DFT results

compound	space group	method	result
monoclinic Hf3Fe2CoPt6	C2/m	HISS	calculated band-gap energy 0.00 eV
orthorhombic Ta6NiPt3	Amm2	EAM (force field)	mean atomic volume 16.7 Å³ per atom